{"formula": "NbAu", "sg": "P4/nmm", "xc": "HSE06", "average DOS within approximately ±0.2 eV of the Fermi level [states/eV per atom]": 0.622, "Fermi-surface average of v_F [10⁵ m/s]": 5.223, "C11 [GPa]": 240.4, "C12 [GPa]": 126.6, "C13 [GPa]": 142.2, "C33 [GPa]": 244.2}
{"formula": "In2GaAlSbAs3", "sg": "P1, triclinic", "xc": "HSE06", "mean interatomic distance between antimony and its 4 nearest neighbouring atoms [angstrom]": 2.710}
{"formula": "ZrAgPdAu", "sg": "Pmmm, orthorhombic", "xc": "HSE06", "isotropic aggregate V_S [km/s]": 1.555, "θ_D from elastic constants [K]": 199.8}
{"formula": "CuInSn", "sg": "P4_2/mmc, tetragonal", "xc": "HSE12", "remark": "doubtful: it includes the strain energy of another functional's geometry", "structural energy difference relative to the F-43m form [meV/atom]": 11.16}
{"formula": "Ga8As5Sb3", "sg": "R3m", "xc": "r2SCAN", "remark": "doubtful: two programs disagree under PBEsol", "lattice constant c [angstrom]": 81.05}
{"formula": "CsAlC2S5O", "sg": "P1, triclinic", "xc": "PBEsol", "isotropic aggregate V_S [km/s]": 2.204, "θ_D from elastic constants [K]": 264.0}
{"formula": "CaPbMo2O8", "sg": "I-4, tetragonal", "xc": "LDA", "formation energy per atom [eV atom⁻¹]": -2.46}
{"formula": "MgAg2Zn3", "sg": "P6/mmm, hexagonal", "xc": "PET-OMAD-S (machine-learned potential)", "formation energy per atom [eV atom⁻¹]": -0.10}